Simulation summary

Compound  Space group  Method  Density [g/cm³]  Energy above competing phases [meV/atom]  States at Fermi level [per eV per atom]
perovskite NdNiO3  #62  r2SCAN  7.55  -69  0.11